Calculated properties

Calculations on the C_O–H_i pair in monoclinic hafnium dioxide (oxygen site having 3 hafnium neighbours, mean distance 2.08 Å, excess of spin-up over spin-down worth 0 μB at charge +1 and 1 μB at charge 0) with r2SCAN + one-dimensional multiphonon theory with HSE06 coupling (remark: it has rearranged away from the named sites; a lower electronic state was found; one charge is never the lowest (negative U); the carrier changes its orbital on the way; one vibration describes it poorly; from an extrapolated curve; other routes probably dominate; near or past the s-wave limit, so it only shows fast capture; such values missed their lab check badly, and real capture can be far faster) yield a direct NMP electron capture cross section, 300 K, charge state +1 of 1.9e-15 cm².